Computed values

Q: What does r2SCAN with independent particles and HSE06's gap, at 589 nm give for TeO2 (space group P212121)?
A: The birefringence Δn at 589 nm for a photon energy below the direct gap is 0.115 and the n at 589 nm (for ħω < direct E_g) is 2.32.

Q: What does DFT-r2SCAN give for Mg2WN3 (space group C2/c)?
A: The net magnetic moment μ is 0.00 μB/atom.